Adsorbed I* on the (0001) facet of Ru in P6₃/mmc (unreconstructed vicinal (011̄9) surface, alternating A and B steps, mean terrace width 10.5 Å, one I per 8.1 Å of step, I in an hcp site at the close-packed A step (square microfacet), bound to 2 step-edge and 1 terrace Ru atoms) was studied in PBEsol, where its height above the unrelaxed step edge equals 2.09 Å, its offset from the unrelaxed step edge towards the lower terrace equals -0.65 Å and its shortest I-Ru distance equals 2.68 Å.